According to r²SCAN, Co3CuAl2 (space group P3m1) (at 3 GPa) (remark: doubtful) has an atomic volume of 12 Å3/atom.